First-principles data

transition-state theory on r²SCAN+rVV10 (no better than guessing on published processes) run on bare (100) face of TiN vs. amorphous SiO2 with 4.1 OH per nm², initial uptake of (2,4-dimethylpentadienyl)(ethylcyclopentadienyl)ruthenium after the inhibitor acetylacetone (enol) (100 Pa; a layer with a one-molecule gap in each cell wherever it stays), P_prec = 10 Pa (remark: this method missed its lab check on sticking probabilities; first steps on ideal surfaces, not a film's selectivity; one patch of a glass that a learned potential made; the slab has a lower form; this approach missed its lab check on selectivity; uptake on SiO2 is rough; uptake on TiN(100) may be too low) finished: base-10 logarithm of the TiN(100)-to-SiO2 uptake rate ratio at 250 °C = -41.0, base-10 logarithm of the TiN(100)-to-SiO2 uptake rate ratio at 350 °C = -35.5